PBEsol gives As<sub>2</sub>Mg<sub>2</sub>Y (P-3m1) a V/N of 22 Å³ per atom.